r²SCAN gives an O atom (bonded to 1 In, 1 Ga and 2 Zn at 1.86 to 2.16 Å) in low-density non-crystalline InGaZnO4 (mass density 5.53 g/cm³) (defect-free, quenched sample 4) (remark: such values missed their lab check; a learned potential made the glass) a quadrupole coupling C_Q of ¹⁷O of 3.22 MHz and a field-gradient asymmetry η of 0.72.